{"compound": "Cp adsorbed on N/Ti-terminated TiN(100)", "method": "rev-vdW-DF2", "minimum adsorbate–surface C–Ti distance [Å]": 2.66, "longest C-C bond length in the adsorbate [Å]": 1.43}